Simulation summary

We ran r2SCAN+rVV10, for the best-conducting or the mean polarisation on Y3H2S3 (I4/mmm) and found that its energy of the lowest plasmon for the best-conducting or the mean polarisation is 18.23 eV.
When Mg3Ga5 (P4/mmm) is calculated with DFT (r2SCAN), the density is 4.82 g/cm³, the energy above competing phases is 84 meV/atom, the cohesive energy is 2.49 eV/atom and the states at Fermi level is 0.35 per eV per atom.
We ran r2SCAN+rVV10 with independent particles and r2SCAN+rVV10's gap, at long wavelengths on SbSI (C2/m) and found that its long-wave birefringence by independent particles is 0.797 and its long-wave refractive index by independent particles is 3.20. Measurements on SbSI (phase not stated) find a refractive index of 3.8 (single crystal, greatest principal value, typical value).
When ScRuP (scandium ruthenium phosphide) (P-62m) is calculated with r2SCAN, for the best-conducting or the mean polarisation, the photon energy at which transitions between bands give an ε2 of 1 for the best-conducting or the mean polarisation is 0.38 eV and the energy of the lowest plasmon for the best-conducting or the mean polarisation is 20.38 eV.